DFT results

Compound & Symmetry & Theory & Mean atomic volume [Å3/atom] \\
\hline
P₂S₃O₂ & C2/c & r²SCAN+D3(BJ) & 18.8 \\